Computed values

Crystal	Space group	System	Theory	Remark	Result	experiment
the gas-phase oxidative addition CuCl + HI → CuHClI	-	-	r2SCAN-D4//ωB97X-D3(BJ)	the same calculation in ωB97M-V missed its lab check on activation energies	Δ‡H at 298 K (triplet PES, referenced to separated reactants) 157.7 kJ/mol	-
the gas-phase addition MoO2F2 + N2H4 → MoO(NH2NH)(OH)F2	-	-	PBE0-D3(BJ)//ωB97X-D3(BJ)	not checked against measurements	ΔH‡ (298 K, singlet path, vs. separated reactants) 44.9 kJ/mol	-
adsorbate-free Co (0001) facet	-	surface Co atom (bonded to 9 Co, and to Cl of the adsorbate; 0.1 Å above the adsorbate-free surface's top heavy atom; one of 7 alike) beside the adsorbed product of the step MoOCl4 → MoOCl3* + Cl*, coverage 1.19 per nm²	RPBE ΔSCF on r2SCAN+rVV10 geometries	its lab check passed, but had no case like this; the product may have lower forms; about the mean of a spin-split line	Co 2p3/2 binding energy shift relative to the substrate peak -0.21 eV	-
aqueous Si-C hydrolysis of low-k OSG (cluster model Si(OSiH3)(OH)2-CH3)	-	3 further explicit waters, in pure water, associative path	ωB97M-V/SMD//B3LYP-D4	this method missed its lab check	product complex (PC) electronic energy relative to infinitely separated reactants -117.7 kJ/mol	-
ordered Hf0.5Zr0.5O2	Pc	substitutional Cu on the Hf site, polar orthorhombic phase, Hf and Zr in alternate (001) planes, charge -2, spin 1/2, about C1 symmetry, nucleus: Zr with 7 O at 2.02 to 2.37 Å, 3.62 Å from the atom with the most spin	r2SCAN on HSE06 geometries	not checked against measurements	⁹¹Zr quadrupole coupling constant C_Q 26.6 MHz	-
perovskite CaTiO3 with 6 Hf for Ti in 8 formula units	-	one quasi-random cell, stress-free, space group P1	r2SCAN+rVV10	not checked against measurements	oxygen character of the valence-band-edge states 0.94; hafnium character of the valence-band-edge states 0.05; fraction of Ti character at the bottom of the conduction band 0.78; fraction of O character at the bottom of the conduction band 0.11; fraction of Hf character at the bottom of the conduction band 0.09	-
gaseous GaMe2F	-	name: fluorodimethylgallium	ωB97M-V without VV10//ωB97X-D3(BJ)	-	μ 2.91 D	-
W	Im-3m	(320) surface, unreconstructed, vicinal to (110)	LDA on rescaled PBEsol geometries	not checked against measurements	E_surf 3.98 J m-2	W (Im-3m): mean surface energy 2.9 J/m²
a-SiO2 terminated by OH at an areal density of 4.1 nm⁻²	-	band of the Si-O stretch of OH bonded to Si (mixed with the motion of the slab's own bonds; 3 modes per cell) at the reacting site before the step O-H* + Si(nPr)(OMe)3 → O-Si(nPr)(OMe)2* + MeOH, 1.5 nm² cell	r2SCAN+rVV10	one small patch, and a learned potential made the glass	average length of the stretching bonds 1.627 Å; interatomic force constant along the bond axis, from the Cartesian Hessian 26.8 eV/Å²	-
gaseous Rh(Me-amd)(CO)2	-	name: dicarbonyl(N,N'-dimethylacetamidinato)rhodium	binary-encounter-Bethe (BEB) theory on Hartree-Fock orbitals with an ωB97M-V threshold	not checked against measurements; Hartree-Fock's electronic state may differ from DFT's	total electron-impact ionization cross section at 8 eV 0.0746 Å²; total electron-impact ionization cross section at 10 eV 0.501 Å²; total electron-impact ionization cross section at 12 eV 1.28 Å²; total electron-impact ionization cross section at 15 eV 3.09 Å²; total electron-impact ionization cross section at 20 eV 7.36 Å²; total electron-impact ionization cross section at 30 eV 14.9 Å²	-
gaseous TaMe2	-	name: dimethyltantalum	binary-encounter-Bethe (BEB) theory on Hartree-Fock orbitals with an ωB97M-V threshold	not checked against measurements; Hartree-Fock's electronic state may differ from DFT's	electron-impact ionization rate constant (Maxwellian EEDF, T_e = 2 eV) 1.3e-15 m³/s; electron-impact ionization rate constant (Maxwellian EEDF, T_e = 3 eV) 6.3e-15 m³/s; electron-impact ionization rate constant (Maxwellian EEDF, T_e = 5 eV) 2.8e-14 m³/s; electron-impact ionization rate constant (Maxwellian EEDF, T_e = 10 eV) 1.1e-13 m³/s	-
Si(111), with one H on each top Si atom	-	ordered monolayer of the alkene C14H25F3 (Si-H* + R-CH=CH2 → Si-CH2CH2R*, R = 12,12,12-trifluorododecyl), 3.13 molecules per nm², 2 per cell	rev-vdW-DF2	not checked against measurements	average reaction energy per adsorbate (uncoated surface and gas as reference, negative = favourable) -2.31 eV; area-normalised energy of reaction between the uncoated substrate and the vapour (negative when exothermic) -7.2 eV/nm²	-
cubic BAs	F-43m	interstitial Si, charge +2, no free-carrier scattering, 1e20 defects/cm³	PBEsol (partly with r2SCAN force constants) + T-matrix and Boltzmann transport	the same calculation in r2SCAN missed its lab check on dopants that give free carriers; from a small supercell, whose images affect the defect strongly	lattice thermal conductivity at room temperature with a boundary scattering length of 20 nm 15.2 W m-1 K-1; lattice thermal conductivity at room temperature with a boundary scattering length of 100 nm 34.0 W m-1 K-1; lattice thermal conductivity at room temperature with a boundary scattering length of 1000 nm 66.0 W m-1 K-1	-
free-standing (100) film of 6 cation layers cut from body-centred tetragonal (P42/mnm) GaN	-	indexed on a 5.5 × 5.5 × 3.2 Å cell, 2×1 cell, with 2 H2O taken up on each face per 35 Å² cell	r2SCAN+rVV10	not checked against measurements	avg. cation Bader charge, cation layer no. 1 from surface, avg. of both faces 1.69 e; avg. cation Bader charge, cation layer no. 2 from surface, avg. of both faces 1.63 e; avg. cation Bader charge, cation layer no. 3 from surface, avg. of both faces 1.63 e	-
a-InGaZnO4	-	O atom (bonded to 1 In, 1 Ga and 2 Zn; 3.47 Å from the defect) at interstitial H (charge -1; as a hydroxyl; nearest metals Zn at 2.5 Å, Zn at 2.6 Å, In at 2.6 Å, In at 2.8 Å and Ga at 2.9 Å)	r²SCAN	such values missed their lab check; a learned potential made the glass; metals trap two of the electrons, and in HSE06 such forms are almost never as stable as charge +1; includes a lasting rearrangement of the glass	nuclear quadrupole coupling constant C_Q of ¹⁷O -2.55 MHz; η_Q 0.38	-
MgF2(s)	P42/mnm	etch reaction MgF2(s) + 2 pyridine(g) → MgF2(py)2(g) (py = pyridine)	RPBE//r2SCAN+rVV10	only r2SCAN+rVV10 has a lab check's verdict	total reaction energy per atom removed 1.13 eV	-
Ge–Cl bond cleavage in Ge(OH)3-Cl by H3PO4 in aqueous solution	-	3 further explicit waters, etchant at 1 mol/L, associative path	ωB97M-V/C-PCM//B3LYP-D4	this method missed its lab check; the change with temperature is unreliable	log10 of the Eyring rate constant per bond (s⁻¹) at 80 °C and 1 M etchant 7.0; log10 of the Eyring rate constant per bond (s⁻¹) at 160 °C and 1 M etchant 6.0	-
cubic cadmium(II) sulfide	F-43m	substitutional Si on the S site	r²SCAN	-	Bader charge on Si for defect charge state q = +4 1.68 e; Bader charge on Si for defect charge state q = +2 1.61 e; Bader charge on Si for defect charge state q = -1 -0.28 e	-
gaseous butanal	-	C atom (bonded to H, O and C), isolated molecule	r2SCAN ΔSCF on r2SCAN+rVV10 geometries	-	C 1s core ionization energy (vacuum-level reference, calibrated using one measured peak) 293.65 eV; C 1s CLS relative to C coordinated to 4 H in an isolated CH4 molecule 2.81 eV; C 1s XPS shift due to initial-state effects, relative to C with 4 bonded H neighbors in CH4 vapor 3.09 eV; C 1s final-state shift (screening part only) vs. C bonded to 4 H in CH4(g) -0.28 eV	-
pentatitanium trisilicide	P6_3/mcm	neutral missing Si atom, removed Si referred to the pure element	RPBE on rescaled r2SCAN geometries	not checked against measurements	ΔE_f 3.74 eV	-
(3 NH2 + 1 NH3) per 4 top Al atoms on AlN(0001)	-	reaction N-H* + MoO2Br2 → N-MoOBr2(OH)*, 1.00 nm² cell	ωB97M-V//r2SCAN+rVV10	r2SCAN+rVV10 missed its lab check on barriers; a lower path may exist; a proton moves first, over the path's highest saddle; includes a surface proton's move; other bonds change too; the polar slab has an unscreened field	E_TS − E_IS, with the adsorbed state as initial state (IS) 0.19 eV	-
gas-phase dissociative electron attachment e⁻ + SiMe4 → SiMe3⁻ + CH3	-	-	B2GP-PLYP-D3(BJ)//ωB97X-D3(BJ)	not checked against measurements	thermochemical threshold at 0 K 3.08 eV	-
CH3O-covered Si/Ti-terminated C54-TiSi2(131) (a < b < c setting)	-	1.11 nm² cell	rev-vdW-DF2	at best metastable in rev-vdW-DF2	work function Φ at 11.8 nm⁻² 2.77 eV; average Bader charge per adsorbate at a coverage of 11.8 nm⁻² -0.76 e	-
amorphous mixed oxide of indium, gallium and zinc in the atomic proportions 1:1:2	-	Zn atom (neighbours O at 1.97, 1.98, 2.01 and 2.01 Å; nearest metal Zn at 2.87 Å; 5.08 Å from the defect) at an O vacancy (charge +1; the missing O was bonded to 2 Ga and 1 Zn; nearest metals Ga at 1.9 Å, Zn at 2.6 Å, Ga at 2.9 Å, Zn at 3.1 Å and Zn at 3.2 Å)	LAK on r2SCAN geometries	a learned potential made the glass; this form is never the stable one in HSE06	local s spin magnetization inside the PAW sphere 0.004 electrons; l = 1 projected spin population in the atom's PAW augmentation sphere 0.003 electrons; d-projected spin population within the atomic PAW sphere 0.002 electrons	-
HfO2, tetragonal, S.G. P42/nmc, 6.25% of cation sites occupied by Si	-	clamped to the polar phase's (111) plane at +3% biaxial strain, in its own lowest orientation, one quasi-random Hf30Si2O64 cell	DFT-LDA	the same calculation in r2SCAN+rVV10 missed its lab check; the tetragonal cell is distorted, and is tetragonal only on average	energy relative to the monoclinic film -4.5 meV per formula unit	-
first saddle point on the reaction path for In–Sb bond rupture by HF in water-solvated InCl2(H2O)-SbH2 (cluster model for InSb)	-	3 further explicit waters, etchant at 1 mol/L, a path on which the metal first binds the new group; at this point: In-F forms	B3LYP-D4/C-PCM	-	d(In–Sb) for the bond to the leaving group 2.786 Å; magnitude of the imaginary wavenumber 61 cm-1; r(In–F, forming) 2.569 Å; entering group–reaction centre–leaving group angle 87 °	-
clean Si(001)-(2×1) surface with one C substituted just below the reaction site	-	reaction SiH3CH3(g) → SiH2CH3* + H* (dissociative adsorption) at the two atoms of one dimer (bare Si and bare Si), 2.36 nm² cell	transition-state theory on rev-vdW-DF2//r2SCAN+rVV10	r2SCAN+rVV10 missed its lab check on barriers	decadic logarithm of the rate per available site in 1/s, from the gas phase over the barrier, at 1 Torr and 400 °C 2.7; decadic logarithm of the rate per available site in 1/s, from the gas phase over the barrier, at 1 Torr and 600 °C 2.5; decadic logarithm of the rate per available site in 1/s, from the gas phase over the barrier, at 1 Torr and 800 °C 2.5; decadic logarithm of the rate per available site in 1/s, from the gas phase over the barrier, at 1 Torr and 1000 °C 2.5; log10 of the rate constant in s⁻¹ from the adsorbed state at 400 °C 9.1; log10 of the rate constant in s⁻¹ from the adsorbed state at 600 °C 9.8	-
anatase TiO2 with 2 In for Ti and 1 Mo for Ti in 8 formula units	-	lowest arrangement found, stress-free, space group P1	HSE06 on r2SCAN+rVV10 geometries	not checked against measurements	computed band gap 3.73 eV	-
bare RuAl(110)	-	surface Ru atom (bonded to 6 Al and 4 Ru, and to 2 C and Ni of the adsorbate; 0.2 Å above the adsorbate-free surface's top heavy atom; one of 2 alike) beside intact adsorbed NiCp2, coverage 1.00 per nm²	r2SCAN+rVV10	partly dissociated, with a bond stretched by over 18%	shortest Ru–Al bond 2.57 Å; d_max(Ru–Al) 2.69 Å; d_min(Ru–Ru) 2.92 Å; longest Ru–Ru bond length 3.11 Å; closest Ru–C contact distance to the adsorbate 2.32 Å; longest surface–adsorbate Ru–C bond 2.46 Å	-
HfO2:Al (Pca2₁, 6.25% cation-site substitution, 1.56% of O sites vacant for charge balance)	-	(111) film at 0% biaxial strain, one quasi-random Hf30Al2O63 cell	r2SCAN+rVV10	-	average effective coordination number of Al 5.0; average bond length of Al 1.901 Å; average effective coordination number of Hf 6.6; average bond length of Hf 2.122 Å; average effective coordination number of O 3.3; average bond length of O 2.106 Å	-
bare Mo(110) versus bare amorphous Al2O3	-	initial uptake of MoOCl4 with no inhibitor, precursor at 10 Pa	transition-state theory on optB88-vdW//r2SCAN+rVV10 (no better than guessing on published processes)	r2SCAN+rVV10 missed its lab check on sticking probabilities; first steps on ideal surfaces, not a film's selectivity; one patch of a glass that a learned potential made; this approach missed its lab check on selectivity; uptake on Mo(110) may be too high	log10 of the uptake rate on Mo(110) over that on bare Al2O3 (250 °C) 0.0; log10 of the uptake rate on Mo(110) over that on bare Al2O3 (400 °C) 0.0; log10 of the uptake rate on Mo(110) over that on bare Al2O3 (550 °C) 0.1	-
gas-phase ion-pair formation e⁻ + WOF4(NHMe2) → WF4(NHMe2)⁺ + O⁻ + e⁻	-	-	PBE0-D3(BJ)//ωB97X-D3(BJ)	not checked against measurements	thermochemical threshold at 0 K 12.81 eV	-